Simulation summary

binary-encounter-Bethe (BEB) theory on Hartree-Fock orbitals with an ωB97M-V threshold run on gaseous SbMe2, name: dimethylantimony (remark: not checked against measurements) finished: total electron-impact ionization cross section at 50 eV = 10.9 Å², total electron-impact ionization cross section at 70 eV = 11.0 Å², total electron-impact ionization cross section at 100 eV = 10.3 Å², total electron-impact ionization cross section at 200 eV = 7.68 Å², total electron-impact ionization cross section at 500 eV = 4.31 Å², total electron-impact ionization cross section at 1000 eV = 2.56 Å²
binary-encounter-Bethe (BEB) theory on Hartree-Fock orbitals with an ωB97M-V threshold run on gaseous PtMe3, name: trimethylplatinum (remark: not checked against measurements; Hartree-Fock's electronic state may differ from DFT's) finished: total electron-impact ionization cross section at 50 eV = 14.3 Å², total electron-impact ionization cross section at 70 eV = 15.2 Å², total electron-impact ionization cross section at 100 eV = 14.8 Å², total electron-impact ionization cross section at 200 eV = 11.8 Å², total electron-impact ionization cross section at 500 eV = 6.98 Å², total electron-impact ionization cross section at 1000 eV = 4.24 Å²
binary-encounter-Bethe (BEB) theory on Hartree-Fock orbitals with an ωB97M-V threshold run on gaseous Hf(NEtMe)2, name: bis(ethylmethylamido)hafnium (remark: not checked against measurements; Hartree-Fock's electronic state may differ from DFT's) finished: total electron-impact ionization cross section at 50 eV = 25.1 Å², total electron-impact ionization cross section at 70 eV = 26.2 Å², total electron-impact ionization cross section at 100 eV = 25.2 Å², total electron-impact ionization cross section at 200 eV = 19.8 Å², total electron-impact ionization cross section at 500 eV = 11.5 Å², total electron-impact ionization cross section at 1000 eV = 6.96 Å²
binary-encounter-Bethe (BEB) theory on Hartree-Fock orbitals with an ωB97M-V threshold run on gaseous InHMe, name: hydrido(methyl)indium (remark: not checked against measurements) finished: total electron-impact ionization cross section at 50 eV = 7.74 Å², total electron-impact ionization cross section at 70 eV = 7.99 Å², total electron-impact ionization cross section at 100 eV = 7.66 Å², total electron-impact ionization cross section at 200 eV = 6.09 Å², total electron-impact ionization cross section at 500 eV = 3.67 Å², total electron-impact ionization cross section at 1000 eV = 2.26 Å²
binary-encounter-Bethe (BEB) theory on Hartree-Fock orbitals with an ωB97M-V threshold run on gaseous SnCp2, name: bis(cyclopentadienyl)tin (remark: not checked against measurements) finished: total electron-impact ionization cross section at 50 eV = 25.5 Å², total electron-impact ionization cross section at 70 eV = 26.4 Å², total electron-impact ionization cross section at 100 eV = 25.2 Å², total electron-impact ionization cross section at 200 eV = 19.5 Å², total electron-impact ionization cross section at 500 eV = 11.2 Å², total electron-impact ionization cross section at 1000 eV = 6.77 Å²
binary-encounter-Bethe (BEB) theory on Hartree-Fock orbitals with an ωB97M-V threshold run on gaseous HfCp(OH), name: (cyclopentadienyl)(hydroxo)hafnium (remark: not checked against measurements; Hartree-Fock's electronic state may differ from DFT's; spin-contaminated) finished: total electron-impact ionization cross section at 50 eV = 17.4 Å², total electron-impact ionization cross section at 70 eV = 18.0 Å², total electron-impact ionization cross section at 100 eV = 17.3 Å², total electron-impact ionization cross section at 200 eV = 13.6 Å², total electron-impact ionization cross section at 500 eV = 7.97 Å², total electron-impact ionization cross section at 1000 eV = 4.83 Å²
binary-encounter-Bethe (BEB) theory on Hartree-Fock orbitals with an ωB97M-V threshold run on gaseous GaH2(NH3), name: amminedihydridogallium (remark: not checked against measurements) finished: total electron-impact ionization cross section at 50 eV = 7.30 Å², total electron-impact ionization cross section at 70 eV = 7.47 Å², total electron-impact ionization cross section at 100 eV = 7.13 Å², total electron-impact ionization cross section at 200 eV = 5.65 Å², total electron-impact ionization cross section at 500 eV = 3.45 Å², total electron-impact ionization cross section at 1000 eV = 2.17 Å²
binary-encounter-Bethe (BEB) theory on Hartree-Fock orbitals with an ωB97M-V threshold run on gaseous TiCl(OMe), name: chloro(methoxo)titanium (remark: not checked against measurements; Hartree-Fock's electronic state may differ from DFT's) finished: total electron-impact ionization cross section at 50 eV = 10.3 Å², total electron-impact ionization cross section at 70 eV = 11.0 Å², total electron-impact ionization cross section at 100 eV = 10.9 Å², total electron-impact ionization cross section at 200 eV = 8.80 Å², total electron-impact ionization cross section at 500 eV = 5.27 Å², total electron-impact ionization cross section at 1000 eV = 3.22 Å²
binary-encounter-Bethe (BEB) theory on Hartree-Fock orbitals with an ωB97M-V threshold run on gaseous In(EtCp)Me2, name: (ethylcyclopentadienyl)dimethylindium (remark: not checked against measurements) finished: total electron-impact ionization cross section at 50 eV = 24.9 Å², total electron-impact ionization cross section at 70 eV = 26.4 Å², total electron-impact ionization cross section at 100 eV = 25.6 Å², total electron-impact ionization cross section at 200 eV = 20.4 Å², total electron-impact ionization cross section at 500 eV = 12.0 Å², total electron-impact ionization cross section at 1000 eV = 7.33 Å²
binary-encounter-Bethe (BEB) theory on Hartree-Fock orbitals with an ωB97M-V threshold run on gaseous Rh(MeCp), name: (methylcyclopentadienyl)rhodium (remark: not checked against measurements; Hartree-Fock's electronic state may differ from DFT's) finished: total electron-impact ionization cross section at 50 eV = 19.2 Å², total electron-impact ionization cross section at 70 eV = 20.1 Å², total electron-impact ionization cross section at 100 eV = 19.6 Å², total electron-impact ionization cross section at 200 eV = 15.6 Å², total electron-impact ionization cross section at 500 eV = 9.23 Å², total electron-impact ionization cross section at 1000 eV = 5.61 Å²
binary-encounter-Bethe (BEB) theory on Hartree-Fock orbitals with an ωB97M-V threshold run on gaseous RhCp(C2Me2), name: (2-butyne)(cyclopentadienyl)rhodium (remark: not checked against measurements; Hartree-Fock's electronic state may differ from DFT's) finished: total electron-impact ionization cross section at 50 eV = 24.4 Å², total electron-impact ionization cross section at 70 eV = 25.8 Å², total electron-impact ionization cross section at 100 eV = 25.2 Å², total electron-impact ionization cross section at 200 eV = 20.2 Å², total electron-impact ionization cross section at 500 eV = 11.9 Å², total electron-impact ionization cross section at 1000 eV = 7.25 Å²
binary-encounter-Bethe (BEB) theory on Hartree-Fock orbitals with an ωB97M-V threshold run on gaseous SnMe2(vinyl), name: dimethyl(vinyl)tin (remark: not checked against measurements) finished: total electron-impact ionization cross section at 50 eV = 14.7 Å², total electron-impact ionization cross section at 70 eV = 15.2 Å², total electron-impact ionization cross section at 100 eV = 14.4 Å², total electron-impact ionization cross section at 200 eV = 11.0 Å², total electron-impact ionization cross section at 500 eV = 6.26 Å², total electron-impact ionization cross section at 1000 eV = 3.75 Å²